- 1T-HfSe2 [P-3m1], +1% biaxial strain in the (0001) plane: PBE+D3(BJ) volume 24.6 Å3/atom
- ZrTiO4 [#119]: PW91 volume 13.1 Å3/atom